DFT results

a-InGaZnO₄ cooled at a rate of 270 × 10¹² K/s, H atom (neighbours Zn at 1.63 Å (which has 3 O), Zn at 1.70 Å (4 O); nearest O at 2.74 and 2.79 Å) at an O vacancy holding two H (charge +2; as one H on metal and a hydroxyl; the missing O was bonded to 2 In and 2 Zn; nearest metals Zn at 1.7 Å, Zn at 1.9 Å, In at 2.9 Å, In at 3.4 Å and Ga at 3.5 Å)
functional: LAK on r2SCAN geometries
remark: such values missed their lab check, which had only other elements; a learned potential made the glass; includes a lasting rearrangement of the glass
²H QCC (C_Q): 0.065 MHz
quadrupolar asymmetry parameter ηQ: 0.45